DFT results

- PdPt7 in Fm-3m: EAM (force field) speed of sound (longitudinal, polycrystalline) 4.255 km/s, shear sound speed (polycrystalline) 1.763 km/s, Debye temperature derived from elastic moduli 240.9 K
- Hf2S5Se3Zr2 in Pm, +4.5% shear, axes [100] and [010]: DFT-LDA (remark: doubtful: the gap is so narrow that the bands may be inverted) mh* (harmonic average over directions) 0.254 m_e
- Ge3S4Te2 in P3m1: r2SCAN-L computed E_gap 0.0 eV
- HgPbS4Sn2 in P2/m: DFT (PBEsol) volume per atom 23 A^3/atom